Computed values

HSE06 predicts that an O vacancy with added S near the interface of monoclinic HfO2(001) on amorphous SiO2 (0.2 Å into the monoclinic HfO2 from interface 1) (remark: one site in one model; the defect moves or rebonds away from this site; includes a wider rearrangement of the stack; this method missed its lab check) has a +2/0 transition energy with respect to the valence-band top of monoclinic HfO2 of 2.45 eV.